Calculated properties

crystal  system  functional  remark  energy change on going from the flat-lying to the heaped or upright form [eV]
a 4-atom Fe cluster on bare MgO(100)  unreacted with the surface  PBEsol  the same calculation in r2SCAN+rVV10 missed its lab check; a larger cell may hold a lower, longer shape  -0.50
a 4-atom Fe cluster on Si(111), with one CH3 on each top Si atom  unreacted with the surface  r2SCAN+rVV10  this method missed its lab check; may include a change of the surface itself; an atom lies within the surface; the lowest form lies wholly beneath the top layer; the two forms lie at unlike depths, so it's no preference of shape; the flat form isn't level  2.97
manganese cluster (n = 6) on a bare TiC(100) substrate  unreacted with the surface  r2SCAN+rVV10  this method missed its lab check  0.22
a 4-atom Zn cluster on hydroxylated monoclinic HfO2(-111), with 2.3 terminal OH and 2.3 bridging OH per nm²  unreacted with the surface  HSE06+D3(BJ)//r2SCAN+rVV10  the same calculation in r2SCAN+rVV10 missed its lab check  -0.17
a 6-atom Sb cluster on hydroxylated α-Al2O3(0001), with 15.3 bridging OH per nm²  unreacted with the surface  HSE06+D3(BJ)//r2SCAN+rVV10  the same calculation in r2SCAN+rVV10 missed its lab check; the flat form isn't level  -1.79
3-atom Mn nanocluster on β-Si3N4(10-10) whose surface holds 4.5 NH2 and 4.5 NH per nm²  unreacted with the surface  rev-vdW-DF2  the same calculation in r2SCAN+rVV10 missed its lab check; may include a change of the surface itself; its magnetic state differs between methods  -0.03
a 6-atom Ag cluster on bare rutile TiO2(110)  unreacted with the surface  rev-vdW-DF2  the same calculation in r2SCAN+rVV10 missed its lab check; depends on the slab's thickness  -0.27
4-atom bismuth nucleus on the surface of monolayer MoTe2  unreacted with the surface  PBEsol  the same calculation in r2SCAN+rVV10 missed its lab check  -1.64
Mn5/Mo(110)  unreacted with the surface  r2SCAN+rVV10  this method missed its lab check  1.38